First-principles data

According to PBEsol, HfWO5 in Pmn21 has an electron effective mass of 0.68 m₀.